Computed values

At the r²SCAN molecular dynamics level, the recoil ejection of RuCl from the surface of initially clean Ru(0001) with 4.0 Cl atoms added per nm² (kick along the outward normal to the group fragment of 1 Ru and 1 Cl as a whole with ligands that it shared with its neighbours, which has 9 Ru-Ru and 2 Cl-Ru bonds to the surface and whose Ru lies 1.95 Å below the highest atom, 0.76 nm² cell at 0 K, one trajectory after a recoil of 9.425 eV) shows a kinetic energy of the fragment of 1 Ru and 1 Cl along the normal (at 15.32 fs) of 8.12 eV, a kinetic energy of the fragment of 1 Ru and 1 Cl along the normal (at 31.47 fs) of 6.59 eV, a kinetic energy of the fragment of 1 Ru and 1 Cl along the normal (at 48.91 fs) of 5.25 eV, a kinetic energy of the fragment of 1 Ru and 1 Cl along the normal (at 69.03 fs) of 3.93 eV, a kinetic energy of the fragment of 1 Ru and 1 Cl along the normal (at 88.5 fs) of 2.89 eV and a kinetic energy of the fragment of 1 Ru and 1 Cl along the normal (at 119.14 fs) of 1.75 eV.